| Compound | Symmetry | System | Functional | Result |
|---|---|---|---|---|
| C1 Ge1 Mn2 | P6_3/mmc, #194 | double counting: fixed, bands: pbesol, kelvin: 600 | PBEsol+DMFT at 600 K with a fixed double counting, paramagnetic | paramagnet's gap by DMFT 0.0 eV; mass enhancement by DMFT 3.63; electronic heat capacity coefficient γ by DMFT, per formula unit 73.5 mJ/(mol K²); paramagnet's largest lasting local moment along one axis by DMFT 1.46 μB; largest instantaneous local moment along one axis by DMFT 2.36 μB |
| Ga1 Ni6 Pt1 | P4/mmm, #123 | double counting: fixed, bands: pbesol, kelvin: 600 | PBEsol+DMFT at 600 K with a fixed double counting, paramagnetic | paramagnet's gap by DMFT 0.0 eV; mass enhancement by DMFT 1.84; electronic heat capacity coefficient γ by DMFT, per formula unit 71.3 mJ/(mol K²); paramagnet's largest lasting local moment along one axis by DMFT 0.27 μB; largest instantaneous local moment along one axis by DMFT 1.05 μB |
| Co2Pd3ZnAl3 | I4mm | double counting: fixed, bands: pbesol, kelvin: 600 | PBEsol+DMFT at 600 K with a fixed double counting, paramagnetic | paramagnet's gap by DMFT 0.0 eV; mass enhancement by DMFT 2.64; electronic heat capacity coefficient γ by DMFT, per formula unit 68.5 mJ/(mol K²); paramagnet's largest lasting local moment along one axis by DMFT 0.97 μB; largest instantaneous local moment along one axis by DMFT 1.60 μB |
| Al1 Ga2 Rh5 V2 | R-3m, #166 | double counting: fixed, bands: r2scan, kelvin: 600 | r2SCAN+DMFT at 600 K with a fixed double counting, paramagnetic | paramagnet's gap by DMFT 0.0 eV; paramagnet's largest lasting local moment along one axis by DMFT 0.94 μB; largest instantaneous local moment along one axis by DMFT 1.94 μB |
| Mn1 Ni2 Se3 | Pmmn, #59 | double counting: fixed, kelvin: 600 | PBEsol+DMFT at 600 K with a fixed double counting, paramagnetic | paramagnet's gap by DMFT 0.0 eV; lasting local moment by DMFT 3.20 μB; instantaneous local moment by DMFT 3.51 μB |
| Cu1 Ni1 O3 | R-3, #148 | double counting: following, bands: r2scan, kelvin: 600 | r2SCAN+DMFT at 600 K with no U on the anions, paramagnetic | paramagnet's gap by DMFT 0.0 eV; paramagnet's largest lasting local moment along one axis by DMFT 0.07 μB; largest instantaneous local moment along one axis by DMFT 1.23 μB |
| Cr6 Ga4 Pd1 | Cmc2_1, #36 | - | PBEsol+DMFT at 600 K with a fixed double counting, paramagnetic | paramagnet's gap by DMFT 0.0 eV; largest instantaneous local moment along one axis by DMFT 4.06 μB; paramagnet's largest lasting local moment along one axis by DMFT 3.89 μB |
| Be1 Co2 | I4/mmm, #139 | - | PBEsol+DMFT at 600 K with a fixed double counting, paramagnetic | paramagnet's gap by DMFT 0.0 eV; mass enhancement by DMFT 1.86; electronic heat capacity coefficient γ by DMFT, per formula unit 34.2 mJ/(mol K²); largest instantaneous local moment along one axis by DMFT 1.46 μB; paramagnet's largest lasting local moment along one axis by DMFT 0.52 μB |
| Fe3 Ge3 Mn2 | Cmcm, #63 | double counting: fixed, bands: r2scan, kelvin: 600 | r2SCAN+DMFT at 600 K with a fixed double counting, paramagnetic | paramagnet's gap by DMFT 0.0 eV; paramagnet's largest lasting local moment along one axis by DMFT 2.95 μB; largest instantaneous local moment along one axis by DMFT 3.26 μB |
| Cr1 Mg3 N6 Ti2 | P2/c, #13 | double counting: following, bands: pbesol, kelvin: 600 | PBEsol+DMFT at 600 K, paramagnetic | paramagnet's gap by DMFT 0.0 eV; mass enhancement by DMFT 3.34; electronic heat capacity coefficient γ by DMFT, per formula unit 19.9 mJ/(mol K²); paramagnet's largest lasting local moment along one axis by DMFT 1.67 μB; largest instantaneous local moment along one axis by DMFT 2.37 μB |
| Co2 Ga1 Pd5 S2 | I4/mmm, #139 | double counting: fixed, bands: pbesol, kelvin: 600 | PBEsol+DMFT at 600 K with a fixed double counting, paramagnetic | paramagnet's gap by DMFT 0.0 eV; mass enhancement by DMFT 1.60; electronic heat capacity coefficient γ by DMFT, per formula unit 38.1 mJ/(mol K²); paramagnet's largest lasting local moment along one axis by DMFT 0.54 μB; largest instantaneous local moment along one axis by DMFT 1.54 μB |
| As1 C1 Cr3 | Cmcm, #63 | double counting: fixed, bands: pbesol, kelvin: 600 | PBEsol+DMFT at 600 K with a fixed double counting, paramagnetic | paramagnet's gap by DMFT 0.0 eV; paramagnet's largest lasting local moment along one axis by DMFT 1.54 μB; largest instantaneous local moment along one axis by DMFT 2.41 μB |
| La12CoNi6 | Im-3 | double counting: fixed, bands: pbesol, kelvin: 600 | PBEsol+DMFT at 600 K with a fixed double counting, paramagnetic | paramagnet's gap by DMFT 0.0 eV; mass enhancement by DMFT 2.03; electronic heat capacity coefficient γ by DMFT, per formula unit 98.1 mJ/(mol K²); paramagnet's largest lasting local moment along one axis by DMFT 1.57 μB; largest instantaneous local moment along one axis by DMFT 1.87 μB |
| Mg1 O6 Ti3 | Ia-3, #206 | double counting: following, bands: r2scan, kelvin: 600 | r2SCAN+DMFT at 600 K, paramagnetic | paramagnet's gap by DMFT 0.0 eV; paramagnet's largest lasting local moment along one axis by DMFT 0.52 μB |
| BaLaTiNbO6 | Fdd2 | double counting: following, bands: pbesol, kelvin: 600 | PBEsol+DMFT at 600 K, paramagnetic | paramagnet's gap by DMFT 0.0 eV; mass enhancement by DMFT 1.34; electronic heat capacity coefficient γ by DMFT, per formula unit 13.6 mJ/(mol K²); paramagnet's largest lasting local moment along one axis by DMFT 0.32 μB; largest instantaneous local moment along one axis by DMFT 1.55 μB |
| C5 Ca2 Co5 Lu1 Y2 | P4_2/mmc, #131 | double counting: fixed, bands: r2scan, kelvin: 600 | r2SCAN+DMFT at 600 K with a fixed double counting, paramagnetic | paramagnet's gap by DMFT 0.0 eV; paramagnet's largest lasting local moment along one axis by DMFT 0.64 μB; largest instantaneous local moment along one axis by DMFT 1.49 μB |
| Y2Co2Ru | C2/c | double counting: fixed, bands: r2scan, kelvin: 600 | r2SCAN+DMFT at 600 K with a fixed double counting, paramagnetic | paramagnet's gap by DMFT 0.0 eV; paramagnet's largest lasting local moment along one axis by DMFT 0.66 μB; largest instantaneous local moment along one axis by DMFT 1.55 μB |
| L12 Fe3Pd | Pm-3m, #221 | - | PBEsol+DMFT at 600 K with a fixed double counting, paramagnetic | paramagnet's gap by DMFT 0.0 eV; largest instantaneous local moment along one axis by DMFT 2.66 μB; paramagnet's largest lasting local moment along one axis by DMFT 2.32 μB |
| Nb4Ga2C | Fd-3m | - | PBEsol+DMFT at 600 K with a fixed double counting, paramagnetic | paramagnet's gap by DMFT 0.0 eV; mass enhancement by DMFT 1.10; electronic heat capacity coefficient γ by DMFT, per formula unit 5.9 mJ/(mol K²); largest instantaneous local moment along one axis by DMFT 1.75 μB; paramagnet's largest lasting local moment along one axis by DMFT 0.10 μB |
| Fe5Sn | P-3m1 | double counting: fixed, bands: pbesol, kelvin: 600 | PBEsol+DMFT at 600 K with a fixed double counting, paramagnetic | paramagnet's gap by DMFT 0.0 eV; paramagnet's largest lasting local moment along one axis by DMFT 2.36 μB; largest instantaneous local moment along one axis by DMFT 2.63 μB |
| Hf2Ni9Ge | P4/mmm | - | PBEsol+DMFT at 600 K with a fixed double counting, paramagnetic | paramagnet's gap by DMFT 0.0 eV; mass enhancement by DMFT 1.30; electronic heat capacity coefficient γ by DMFT, per formula unit 7.2 mJ/(mol K²); largest instantaneous local moment along one axis by DMFT 1.01 μB; paramagnet's largest lasting local moment along one axis by DMFT 0.06 μB |
| Fe4 K1 Nb2 P4 | I4/mmm, #139 | double counting: fixed, bands: r2scan, kelvin: 600 | r2SCAN+DMFT at 600 K with a fixed double counting, paramagnetic | paramagnet's gap by DMFT 0.0 eV; paramagnet's largest lasting local moment along one axis by DMFT 1.25 μB; largest instantaneous local moment along one axis by DMFT 2.02 μB |
| C2 Mn2 Ti1 | P-3m1, #164 | double counting: fixed, bands: r2scan, kelvin: 600 | r2SCAN+DMFT at 600 K with a fixed double counting, paramagnetic | paramagnet's gap by DMFT 0.0 eV; largest instantaneous local moment along one axis by DMFT 2.26 μB |
| Ge1 Mn2 Si1 | P2_1, #4 | double counting: fixed, bands: pbesol, kelvin: 600 | PBEsol+DMFT at 600 K with a fixed double counting, paramagnetic | paramagnet's gap by DMFT 0.0 eV; mass enhancement by DMFT 2.08; electronic heat capacity coefficient γ by DMFT, per formula unit 27.7 mJ/(mol K²); paramagnet's largest lasting local moment along one axis by DMFT 0.90 μB; largest instantaneous local moment along one axis by DMFT 2.08 μB |